First-principles data

Q: What does rev-vdW-DF2 give for cleavage of H from the cyclic adsorbate cyclo[C(C(C)(CH$_{2}$))CH(O)CHC(C)CHCH]*, leaving cyclo[C(C(C)(CH$_{2}$))CH(O)CC(C)CHCH]* and H*, on Ru(0001) (remark: not checked against measurements)?
A: The Δ$_{r}$E for separately adsorbed species is 0.87 eV.